## IrZr2P (space group P2_1/m, #11), (010) surface, 5.7 Å film
DFT (LDA) results
remark: doubtful: it includes the strain energy of another functional's geometry
E_surf: 2.31 J/m^2

## FeTi2 (space group I4/mmm, #139), (101) surface, 8.4 Å film
EAM (force field) results
E_surf: 2.02 J/m^2

## ZnMg2SSe2 (space group Cmc2_1, #36), (100) surface, 6.2 Å film
PET-OMat-S (machine-learned potential) results
E_surf: 0.46 J/m^2

## BaCuSF (space group P4/nmm), (100) surface, 16.1 Å film
MS0 results
remark: doubtful: it includes the strain energy of another functional's geometry
E_surf: 0.40 J/m^2

## GaPtZrLi (space group F-43m, #216), (110) surface, 4.4 Å film
r²SCAN+rVV10 results
E_surf: 1.82 J/m^2

## CuScMg2 (space group I4/mmm, #139), (100) surface, 6.7 Å film
PET-OMat-S (machine-learned potential) results
E_surf: 0.98 J/m^2

## FeCrSb4 (space group P2/m, #10), (110) surface, 8.3 Å film
HSE12s results
remark: doubtful: it includes the strain energy of another functional's geometry
E_surf: 0.04 J/m^2

## InPt2Sc3 (space group P4/mmm, #123), (101) surface, 12.6 Å film
DFT-PBEsol results
E_surf: 1.59 J/m^2